DFT results

K on Ba's site in Ba2TmNbO6 (space group Fm-3m) was studied in r²SCAN with HSE06 band edges (remark: 4f levels left out), where its (0/-) CTL above the VBM equals 0.62 eV and its (0/-) CTL below the CBM equals 3.88 eV. The point defect Be_Al in cordierite (Mg2Al4Si5O18) (Wyckoff position 8k (0.25, 0.25, 0.25)) was studied in r²SCAN with HSE06 band edges (remark: further charges may be stable), where its (0/-) CTL above the VBM equals 2.25 eV and its (0/-) CTL below the CBM equals 4.47 eV.